Calculated properties

Task: estimate the r²SCAN+U result for LiCoP3O9 in P212121 (remark: the magnetic order is undecided).
Answer: magnetic moment per atom 0.21 μ_B/atom